Crystal; Symmetry; Case; Method; Calculated Eg (direct) [eV]; experiment
Mg2CdZnSe4; Amm2, #38; -; PBEsol; 1.463; -
HfGeO4; Cmmm; -; r2SCAN; 2.259; -
LaTiBiO6; P312, #149; -; HSE06; 3.540; -
MgHg3S3Te; Pmn21, #31; -; PBEsol; 0.268; -
InBiTa2O8; P-1; -; HSE06; 4.490; -
LaTaN2Te; P4mm, #99; -; HSE06; 1.325; -
ordered Ge0.125Si0.875; Cm, #8; -; evGW0@r2SCAN; 1.501; -
TiSnS4; P-3m1, #164; (0001) plane strained biaxially by +1.5%; HSE06+D3(BJ); 1.373; -
vacancy-ordered layered perovskite Cs3Bi2Br9; -; +3% biaxial strain parallel to (0001), zero out-of-plane strain; rev-vdW-DF2; 2.430; Cs3Bi2Br9 (P-3m1): band gap 2.56 eV (undoped)
GaAl3BAs5; R3m, #160; +1.5% biaxial strain parallel to (0001), zero out-of-plane strain; MVS; 0.737; -
SrAlInSnO6; R3, #146; -; HSE06; 4.583; -
AgAlO2; Pna21; +4.5% uniaxial strain along [001]; HSE06; 2.546; -
CdO; R3m, #160; -; HSEsol; 0.934; CdO (phase not stated): smallest direct gap 2.28 eV (100 K, thermoreflectance)
Si3Ge2Sn; I-4m2, #119; uniaxial strain ε = -2.4% along [001]; OFR2; 0.227; -
LiIBr2; R-3m, #166; -; DD-RSH-CAM; 2.557; -
NaYRuH6; F-43m; -; vdW-DF3-opt2; 2.544; -